With PBEsol on HSE06 geometries, we obtain for the complex formed by Y substituting for Zr and Cl substituting for O (Y_Zr–Cl_O) in monoclinic zirconia (P21/c) (defect charge -1, S = 1/2, O position (3 × Zr, d_avg = 2.09 Å), ~C1 point symmetry) a combined contribution of all chlorine atoms to the net spin magnetisation of 0.01 electrons, a combined contribution of all oxygen atoms to the net spin magnetisation of 0.30 electrons, a combined contribution of all yttrium atoms to the net spin magnetisation of 0.00 electrons and a combined contribution of all zirconium atoms to the net spin magnetisation of 0.68 electrons.